First-principles data

Ni3Si (trinickel silicide) in Pm-3m, C_i defect, ground-state site, C–Ni coordination number 6, carbon uptake from CH4 with H2 evolution
functional: r2SCAN+rVV10 on rescaled r2SCAN geometries
remark: not checked against measurements
heat of solution without zero-point correction: 2.81 eV
energy of dissolution (r2SCAN ZPVE included): 2.28 eV

ZrC (zirconium carbide) in Fm-3m, Cu_i defect
functional: r2SCAN
remark: not checked against measurements
impurity formation energy of Cu with μ_Cu = E_bulk(Cu): 4.82 eV

Ti2N (dititanium nitride) in P42/mnm, Ru_Ti defect, chemical-potential range limited by precipitation of the pure elements or by vacancies forming spontaneously, without other compounds as competing phases
functional: r2SCAN
remark: not checked against measurements
heat of solution of bulk ruthenium at the Ti-rich limit: 1.98 eV
heat of solution of bulk ruthenium at the N-rich limit: -0.23 eV

trigonally bonded (sp²) a-BN, one Xe atom, guest in the most stable position of one cell, its centre 3.22 Å from the nearest atom of the empty glass, nearest guest–host pair Xe–B at 3.23 Å
functional: rev-vdW-DF2 on r2SCAN+rVV10 geometries
remark: not checked against measurements; the glass is a bond-switching model
ΔE_sol (free gas → dissolved state, negative if exothermic): -0.41 eV

WSi2 (tungsten disilicide) in I4/mmm, Al_Si defect
functional: PBEsol on r2SCAN geometries
remark: not checked against measurements; may not be converged with the cell's size
defect formation energy of dissolved Al, chemical potentials fixed by bulk Al and bulk Si: 0.15 eV

borophosphosilicate glass with three B and two P to 14 Si (modelled as Si28B6P4O75), one HCl molecule, at one cell's lowest site, centred 2.84 Å from the nearest atom of the undisturbed glass, closest contact H to O 1.65 Å
functional: rev-vdW-DF2 on r2SCAN+rVV10 geometries
remark: not checked against measurements; the glass is a bond-switching model; for the intact gas, which may also react with the glass
ΔE_sol (free gas → dissolved state, negative if exothermic): -0.43 eV

P2O5-SiO2 glass with an atomic ratio Si:P of 8:1 (model composition Si32P4O74), one H2O molecule, guest in the most stable position of one cell, its centre 2.42 Å from the nearest atom of the empty glass, nearest guest–host pair H–O at 1.67 Å
functional: PBE0-D3(BJ) on r2SCAN+rVV10 geometries
remark: not checked against measurements; the glass is a bond-switching model
ΔE_sol (free gas → dissolved state, negative if exothermic): -0.51 eV

Sr interstitial in a-Si3N4, charge state 0, averaged over the lowest-energy site in each cell
functional: PBEsol on r2SCAN geometries
remark: not checked against measurements; a learned potential made the glass; the guest binds to a flaw of the glass in some cells
solution energy with bulk strontium as the reference state: -1.86 eV
solution energy relative to an isolated Sr atom: -3.68 eV

Cu interstitial in a-Y2O3, charge state 0, averaged over the lowest-energy site in each cell
functional: PBEsol on r2SCAN geometries
remark: not checked against measurements; a learned potential made the glass; charge or spin leaves the guest in some cells; the glass settled further in some cells
solution energy with bulk copper as the reference state: 1.38 eV
solution energy relative to an isolated Cu atom: -2.69 eV

extra copper atom in phosphosilicate glass with a 1:8 P-to-Si ratio, defect charge -1, E_F at mid-gap, mean over cells (lowest-energy site in each)
functional: r2SCAN
remark: not checked against measurements; the glass is a bond-switching model
solution energy with bulk copper as the reference state: 2.75 eV
solution energy relative to an isolated Cu atom: -1.14 eV

amorphous Si2N2O, one triplet O2 molecule, at one cell's lowest site, centred 2.31 Å from the nearest atom of the undisturbed glass, closest contact O to O 2.48 Å
functional: PBE0-D3(BJ) on r2SCAN+rVV10 geometries
remark: not checked against measurements; a learned potential made the glass; the search can miss sites where the gas takes an electron or reacts
ΔE_sol (free gas → dissolved state, negative if exothermic): 0.64 eV

amorphous SiO2, one Cl2 molecule, at one cell's lowest site, centred 3.09 Å from the nearest atom of the undisturbed glass, closest contact Cl to O 3.11 Å
functional: PBE0-D3(BJ) on r2SCAN+rVV10 geometries
remark: not checked against measurements; a learned potential made the glass
ΔE_sol (free gas → dissolved state, negative if exothermic): -0.59 eV

amorphous organosilicate dielectric (SiCOH) averaging 0.67 methyl groups per silicon atom (simulated as Si27C18O45H54), one NO molecule, guest in the most stable position of one cell, its centre 2.52 Å from the nearest atom of the empty glass, nearest guest–host pair N–O at 2.68 Å
functional: r2SCAN+rVV10
remark: not checked against measurements; the glass is a bond-switching model; the search can miss sites where the gas takes an electron or reacts; a structure isn't fully relaxed
ΔE_sol (free gas → dissolved state, negative if exothermic): -0.28 eV
vibrational zero-point contribution to the solution energy E_sol: 0.03 eV

TaN (tantalum nitride) in P-62m, bound Cl–vacancy pair, with the vacancy on the Ta site,, lowest-energy Ta site, Cl coordinated by 1 Ta and 6 N, vacancy formation energy included, Cl referenced to Cl2 gas and Ta to the pure element
functional: RPBE on rescaled r2SCAN geometries
remark: not checked against measurements
heat of solution without zero-point correction: 5.93 eV
energy of dissolution (r2SCAN ZPVE included): 5.96 eV

Mo2N in I41/amd, interstitial Si
functional: PBEsol on r2SCAN geometries
remark: not checked against measurements; the host's order may not be its lowest; the perfect host can distort, which makes this less sure; a lower, rearranged form of the interstitial may be missing; a lower, disordered structure isn't counted
impurity formation energy of Si with μ_Si = E_bulk(Si): 3.36 eV

NbB2 (niobium diboride) in P6/mmm, Cu_Nb defect
functional: r2SCAN
remark: not checked against measurements; the ideal crystal is unstable in this method
defect formation energy of dissolved Cu, chemical potentials fixed by bulk Cu and bulk Nb: 2.68 eV

NiAl (nickel monoaluminide) in Pm-3m, In_Al defect, chemical-potential range limited by precipitation of the pure elements or by vacancies forming spontaneously, without other compounds as competing phases
functional: optB86b-vdW on r2SCAN geometries
remark: not checked against measurements
heat of solution of bulk indium at the Ni-rich limit: 0.25 eV
heat of solution of bulk indium at the Al-rich limit: 1.31 eV

OsAl intermetallic in Pm-3m, Cl_i defect, Cl incorporated from HCl with loss of H2, at its preferred site coordinated to 2 Al and 4 Os
functional: r2SCAN
remark: not checked against measurements
heat of solution without zero-point correction: 6.95 eV
dissolution energy including zero-point vibrational energy: 6.97 eV

V2AlC (vanadium aluminum carbide) in P63/mmc, Cu_Al defect
functional: optB86b-vdW on r2SCAN geometries
remark: not checked against measurements
defect formation energy of dissolved Cu, chemical potentials fixed by bulk Cu and bulk Al: 0.90 eV

amorphous Si3N4, one H2 molecule, at one cell's lowest site, centred 2.46 Å from the nearest atom of the undisturbed glass, closest contact H to N 2.21 Å
functional: r2SCAN on r2SCAN+rVV10 geometries
remark: not checked against measurements; a learned potential made the glass; for the intact gas, which may also react with the glass
ΔE_sol (free gas → dissolved state, negative if exothermic): 0.29 eV

Ca interstitial in a-Si4O5N2, charge state 0, averaged over the lowest-energy site in each cell
functional: DD-PBE0 on r2SCAN geometries
remark: not checked against measurements; a learned potential made the glass
solution energy relative to an isolated Ca atom: -3.72 eV

amorphous HfSiO4 network, one Ar atom, guest in the most stable position of one cell, its centre 3.32 Å from the nearest atom of the empty glass, nearest guest–host pair Ar–O at 3.37 Å
functional: r2SCAN+rVV10
remark: not checked against measurements; a learned potential made the glass
ΔE_sol (free gas → dissolved state, negative if exothermic): -0.32 eV
vibrational zero-point contribution to the solution energy E_sol: 0.01 eV

Ti5Si3 (pentatitanium trisilicide) in P63/mcm, Au_Ti defect, most favorable crystallographically distinct site
functional: r2SCAN
remark: not checked against measurements
defect formation energy of dissolved Au, chemical potentials fixed by bulk Au and bulk Ti: 1.46 eV

Cu interstitial in a-Sc2O3, charge state 0, averaged over the lowest-energy site in each cell
functional: HSE06 on r2SCAN geometries
remark: not checked against measurements; a learned potential made the glass; charge or spin leaves the guest in some cells
solution energy relative to an isolated Cu atom: -0.56 eV